Computed values

gadolinium indate (10-10) contacted by molybdenum(100) by r2SCAN+rVV10 with HSE06 band edges (remark: this method failed a lab check: a barrier's change between two metals on one substrate; 4f levels left out) → electron barrier 0.04 eV, hole barrier 3.50 eV
Fm-3m ThN(111) on P212121 As2O5(101) by r2SCAN+rVV10 with HSE06 band edges (remark: this method failed a lab check: a barrier's change between two metals on one substrate) → electron barrier -0.14 eV, hole barrier 3.93 eV
palladium(001)–potassium chloride (001) (rock salt structure) interface by r2SCAN+rVV10 with HSE06 band edges → electron barrier 2.78 eV
SrCaSi(100) contacted by YZn(111) by r2SCAN+rVV10 with HSE06 band edges (remark: this method failed a lab check: a barrier's change between two metals on one substrate) → electron barrier 0.03 eV, hole barrier 0.81 eV
P63/mmc V2GaC(0001) on I4/mmm Ba2ZrO4(001) by r2SCAN+rVV10 with HSE06 band edges (remark: this method failed a lab check: a barrier's change between two metals on one substrate) → electron barrier 0.16 eV, hole barrier 4.45 eV
titanium disilicide contact on diamond(001) by r2SCAN with HSE06 band edges (remark: this method failed its lab check) → electron barrier 3.71 eV, hole barrier 1.58 eV
RhBi on Si(001) by r2SCAN with HSE06 band edges (remark: this method failed its lab check) → electron barrier 0.61 eV, hole barrier 0.51 eV
HgCdO2(100) contacted by tantalum disilicide (10-10) by r2SCAN+rVV10 with HSE06 band edges (remark: this method failed a lab check: a barrier's change between two metals on one substrate) → electron barrier -0.12 eV, hole barrier 1.97 eV